Calculated properties

LDA run on cubic Co1 Nb3 [Pm-3n, cubic] (remark: doubtful: it includes the strain energy of another functional's geometry) finished: formation energy from the elements = -0.1 eV/atom
HSE run on hexagonal Y2O3 [P-3m1, trigonal] finished: B0 = 152 GPa; vs lab value: Y2O3 (Ia-3): bulk modulus = 145 GPa
GGA-PBEsol run on Nb2Pd [I4/mcm] finished: formation energy from the elements = -0.1 eV/atom
HSE run on BaSrAu3Al4As [Pmm2], 1 + 1 superlattice finished: formation energy from the elements = -0.6 eV/atom
r²SCAN run on tetragonal Al1 Cd2 Rh4 Ti1 [P4/mmm, tetragonal] finished: volume per atom = 15 A^3/atom
N12 run on Ti2SeS [P-6m2], 1 + 1 superlattice finished: volume per atom = 15 A^3/atom
r2SCAN+D3(BJ) run on monoclinic Au1 O1 [C2/m, monoclinic] finished: unit-cell parameter b = 3.067 Å, cell length c = 6.227 Å, volumetric mass density = 11.70 g/cm³, mean nearest-neighbour distance = 2.019 Å, conventional-cell β = 97.57 degrees, average distance d_avg from Au to the 2 nearest atoms = 2.020 Å
DSH run on orthorhombic Al1 Ga1 S2 Te1 [Pmm2, orthorhombic], (2,2) superlattice finished: median energy of optical transitions = 7.149 eV
PET-OMat-S (machine-learned potential) run on Fe3AlSi2 [P4/mmm] finished: formation energy from the elements = -0.5 eV/atom
r²SCAN run on B2 VFe (remark: doubtful: it includes the strain energy of another functional's geometry) finished: formation energy from the elements = 0.0 eV/atom
PET-MAD-S 1.6 (machine-learned potential) run on monoclinic Cd3 S1 Se1 Te4 Zn3 [Pm, monoclinic], (1,1) superlattice finished: B0 = 45 GPa
GGA-PBEsol run on cubic Fe4 Hf1 Zn1 [F-43m, cubic] finished: net spin moment = 1.0 Bohr magnetons per atom
HSE run on rhombohedral Ag1 In1 S1 Se1 [R3m, rhombohedral], (1,1) superlattice finished: formation energy from the elements = -0.4 eV/atom
PET-OMat-S (machine-learned potential) run on tetragonal Ca1 N1 Rh1 Si1 [P4/nmm, tetragonal] finished: single-crystal elastic constant C44 = 62.11 GPa, ν_VRH = 0.305, polycrystalline longitudinal sound velocity = 6.190 km s⁻¹, transverse sound velocity vt of the polycrystalline aggregate = 3.276 km s⁻¹, elastic Debye temperature θD = 432.9 K
HSE run on trigonal Re1 Te4 W1 [P-3m1, trigonal], (2,2) superlattice finished: net spin moment = 0.2 Bohr magnetons per atom
r²SCAN run on orthorhombic Co4 Cu3 Ni3 Pt2 [Pmc21, orthorhombic], (2,2) superlattice (remark: doubtful: it includes the strain energy of another functional's geometry) finished: formation energy from the elements = 0.0 eV/atom